Q: What does WC give for NiTiTa$_{2}$ (P4mm) (remark: doubtful: it includes the strain energy of another functional's geometry)?
A: The formation energy from the elements is -0.12 eV atom⁻¹.

Q: What does GGA-PBEsol give for In$_{4}$TiSc$_{3}$ (I4/mmm)?
A: The N(E) within ~0.2 eV of E$_{F}$ is 0.717 states/eV per atom, the spin polarization ratio near the Fermi energy is 6.96 %, the Hill-averaged shear modulus G$_{H}$ is 50.04 GPa, the modulus of elasticity (Hill average) is 124.2 GPa, the C11 is 137.0 GPa and the C12 is 37.41 GPa.